DFT results

We ran GGA-PBEsol on Na2SnI4 in Cmmm and found that its mean atomic volume is 37.2 Å3/atom.
When WPtAu in P4/nmm is calculated with PET-OMat-S (machine-learned potential), the formation enthalpy is -0.13 eV per atom.
We ran r²SCAN on TaMn$_2$Fe$_2$Cd intermetallic in C2, monoclinic and found that its magnetization M is 1.16 μB per atom.
We ran HSE on a neutral native Ga interstitial in GaIn$_5$P$_3$As$_3$ in Pmm2, orthorhombic (24-site supercell) and found that its computed largest gap near E$_F$ is 0.255 eV and its computed HOMO-LUMO gap is 0.000 eV.
We ran r²SCAN on cobalt platinum nickel silicide (CoPtNi$_2$Si$_5$) in P3m1, trigonal and found that its computed band gap E$_g$ is 0.00 eV.
We ran PET-OMat-S (machine-learned potential) on beryllium mercury telluride (BeHg$_2$Te$_3$) in P3m1, trigonal and found that its formation enthalpy is -0.14 eV per atom.
We ran rev-vdW-DF2 on a neutral Sn-on-Te antisite defect in SnTe$_2$ (tin ditelluride) in P-3m1, trigonal (27-site supercell) and found that its electronic DOS in a window of about ±0.4 eV centered on the Fermi energy is 0.615 states/eV per atom.
When a (110)-oriented surface of NbRhCoGa intermetallic in F-43m, cubic (10.7-Å-thick slab) is calculated with GGA-PBEsol, the magnetization M is 0.15 μB per atom.
We ran GGA-PBEsol on Sr$_2$Au$_3$Ag intermetallic in Cm, monoclinic and found that its wavenumber of the lowest-lying optical phonon at the Brillouin zone centre (negative if imaginary) is 50.78 cm-1.
When a neutral Mg-site vacancy in magnesium cadmium mercury selenide (MgCdHg$_2$Se$_4$) in P3m1, trigonal (32-site supercell) is calculated with r²SCAN (remark: doubtful: the moment doesn't fit the electron count, so bands are partly filled on this k-mesh), the net spin magnetisation per cell is 0.785 Bohr magnetons and the largest local magnetic moment (spin contribution) is 0.099 Bohr magnetons.
We ran vdW-DF3-opt2 on Al$_2$Co$_{10}$Mo$_2$NbTa in Imm2, orthorhombic and found that its electronic DOS in a window of about ±0.4 eV centered on the Fermi energy is 0.868 states/eV per atom.
When Ti3CuZn2CdSi2 in Amm2 is calculated with SG4, the mean atomic volume is 14.9 Å3/atom.
When a neutral native Sn interstitial in zirconium tin sulfide (ZrSnS$_4$) in C2/m, monoclinic (36-atom supercell, elemental reference states) is calculated with MACE-MPA-0+D3(BJ) (machine-learned potential), the formation enthalpy is 0.28 eV.
We ran r2SCAN+rVV10 on Nb$_2$Mo$_3$ intermetallic in R-3m, rhombohedral and found that its formation enthalpy is -0.12 eV per atom.
When a neutral Ir vacancy in YTiIr2Al in I-4m2 (25-atom cell) is calculated with r²SCAN, the average outward movement of the atoms coordinating the defect site is 0.044 angstrom and the maximum atomic displacement in the host lattice is 0.071 angstrom.
We ran HSE on the (010) surface of Zr3Ir2NiZnAl2 in Amm2 (18.3 Å film) and found that its electronic DOS in a window of about ±0.2 eV centered on the Fermi energy is 0.501 states/eV per atom.